First-principles data

| compound | symmetry | system | theory | remark | result |
|---|---|---|---|---|---|
| Ga6AlAs7 | Imm2 | neutral Ga-on-As antisite (site 3 of 4), 28-atom cell, from the pure elements | LDA | doubtful: it includes the strain energy of another functional's geometry | energy of formation 1.9 eV |
| Mg2CdZnTe4 | Cm | - | GGA-PBEsol | - | E_f -0.6 eV atom⁻¹ |
| langasite-type Fe3Sr3Si2SbO14 | - | Mn_Fe, sublattice concentration 1/6 | vdW-DF2 | not the ground state; doubtful: it includes the strain energy of another functional's geometry | substitution energy -0.9 eV |
| ScAgGa intermetallic | #187 | Pd_Ag, x_Pd = 25% | r²SCAN | - | lattice parameter along the a axis 4.443 angstrom; cell parameter along the c axis 3.181 angstrom; mean dopant–neighbour distance over the 3 closest atoms 2.534 angstrom; volumetric strain based on volume per atom -1.671 % |
| magnesium cadmium selenide (MgCd2Se3) | #44 | (010) face, 19.2 Å thick layer | N12 | doubtful: it includes the strain energy of another functional's geometry | E_surf 0.3 J m⁻² |
| Bi3Sb3Se4S2Te3 | #1 | - | rev-vdW-DF2 | - | E_f -0.3 eV atom⁻¹ |
| SrScIn | P4/nmm | - | r2SCAN+SOC | - | E_f -0.5 eV atom⁻¹ |
| Sr5N2SeS | #8 | - | GGA-PBEsol | - | harmonic mean of the directional hole effective masses 1.810 m0; shear modulus (VRH average) 24.02 GPa; E_Hill 62.06 GPa; highest phonon frequency at q = 0 for the cell used in the calculation 371.4 cm-1; ΔE_mix vs. C2/m Sr5N2S2 and C2/m Sr5N2Se2 2.064 meV atom⁻¹; polycrystalline Poisson's ratio ν (Hill average) 0.292 |